Simulation summary

formula & symmetry & functional & remark & mixing enthalpy with respect to P63/mmc GaSe and P63/mmc GaS [meV/atom] \\
\hline
Ga$_8$Se$_3$S$_5$ & Cm & vdW-DF2 & doubtful: it includes the strain energy of another functional's geometry & 6.379 \\